First-principles data

Crystal & Symmetry & Method & Density [g/cm³] & Energy above competing phases [meV/atom] & States at Fermi level [per eV per atom] \\
\hline
HfTa₂C₃ & Immm & r2SCAN & 13.86 & 4 & 0.26 \\